| Compound | Space group | Functional | Result |
|---|---|---|---|
| orthorhombic AlCoLa | Pbcm | r2SCAN | 5d orbital population per La atom (occupied states) 2.4; centre of gravity of the occupied La 5d states with respect to the Fermi energy -1.95 eV; 4f orbital population per La atom (occupied states) 0.2; centre of gravity of the occupied La 4f states with respect to the Fermi energy -1.26 eV; 3d orbital population per Co atom (occupied states) 7.9; centre of gravity of the occupied Co 3d states with respect to the Fermi energy -1.56 eV |
| tetragonal Ni6FeCr | P4/mmm | r2SCAN | net magnetization 1.20 μ_B/atom |